Computed values

Calculations on La$_{2}$Al$_{3}$Ge$_{4}$ [Cmce] (r²SCAN geometry, a < c < b setting) with DFT-PBEsol yield a Sharvin conductance per unit area through the (001) plane of 0.242 ×10¹⁵ S/m², a Sharvin conductance per unit area through the (100) plane of 0.340 ×10¹⁵ S/m², a Sharvin conductance per unit area through the (010) plane of 0.168 ×10¹⁵ S/m², a Sharvin conductance per unit area through the (110) plane of 0.328 ×10¹⁵ S/m², a Sharvin conductance per unit area through the (101) plane of 0.330 ×10¹⁵ S/m² and a Sharvin conductance per unit area through the (011) plane of 0.225 ×10¹⁵ S/m².